Simulation summary

wurtzite GaAs (space group P63mc) | LDA | Hill shear modulus 45.26 GPa | Young's modulus (Voigt–Reuss–Hill average) 112.9 GPa | elastic stiffness c11 141.2 GPa | elastic stiffness c12 48.32 GPa | elastic stiffness c13 31.31 GPa; vs experimental value: GaAs (F-43m): Young's modulus 123 GPa; GaAs (zincblende, F-43m): shear modulus 48.8 GPa (isotropic polycrystal average)
Mn6FeCu (space group Pm-3) | PBE (remark: doubtful) | formation energy per atom 0.1 eV/atom